First-principles data

Y4AgIn (P4/mmm) by hybrid DFT (HSE06) => density of states within about 0.2 eV of the Fermi level 1.020 states/eV per atom
Nb-Ru-Al compound NbRu5Al4 (P4/mmm, no. 123), (110) facet, slab thickness = 8.6 Å by SG4 => density of states within about 0.2 eV of the Fermi level 0.826 states/eV per atom